DFT results

[AMSET without the carriers' screening of phonons (r2SCAN's bands fitted to HSE06's, with spin-orbit coupling)] antiperovskite Sr₃SbN (Pm-3m): p-type carrier mobility at 600 K computed with AMSET = 24 cm² V⁻¹ s⁻¹, maximum p-type power factor at 600 K from AMSET = 4.5 μW/(cm K²), Seebeck coefficient calculated with AMSET at 600 K and a hole concentration of 10¹⁹ cm⁻³ = 281 μV K⁻¹, peak p-type ZT at 600 K with an assumed lattice thermal conductivity = 0.21, hole mobility μh at 600 K along the second-highest-mobility axis (AMSET) = 24 cm² V⁻¹ s⁻¹, hole POP scattering rate at 600 K (undoped crystal) = 185.3 per ps
[PBEsol] Mg₂Sc₃CrS₈ (R-3m), temperature: 300: proportion of heat-carrying phonon scattering caused by 4-phonon interactions at 300 K (Peierls-Boltzmann equation, DFT-PBEsol) = 8.8 %, thermal-conductivity-weighted median phonon mean free path Λ50 at 300 K (Boltzmann transport, PBEsol) = 99.3 nm
[r²SCAN] ordered Sn₀.₇₅Si₀.₂₅O₂ (Immm): modulus of rigidity = 103 GPa, elastic modulus (E) = 266 GPa
[r2SCAN+U] Ba₆YMn(BO₃)₆ (P-1): theoretical minimum vertical gap between the valence and conduction bands = 1.49 eV, theoretical band gap including spin-orbit coupling = 1.50 eV